Simulation summary

We ran DFT-r2SCAN on Mg2HfSnO6 in R3 and found that its V/N is 11.2 Å^3/atom.